Calculated properties

Task: estimate the r2SCAN+rVV10 result for a single C adatom on monolayer MoSe2 (remark: the adatom is metastable, as it's lower once it enters or rearranges the surface).
Answer: distance to the closest Mo atom at the energetically most favorable site 2.07 Å, adatom height at the lowest-energy site, relative to the outermost atom of the clean surface -1.66 Å, Bader partial charge at the energetically preferred site -0.75 e and unsigned Hirshfeld spin moment of the adatom in its ground-state adsorption site 0.00 μ_B

Q: What does r2SCAN+rVV10 give for Fe/Mo(110), single adatom at a close-packed step (remark: the slab's magnetism may be an artefact)?
A: The closest Mo contact distance at the base of the step is 2.42 Å, the Bader charge at the foot of the step is -0.04 e and the magnitude of the Hirshfeld spin moment at the step's foot is 3.15 μ_B.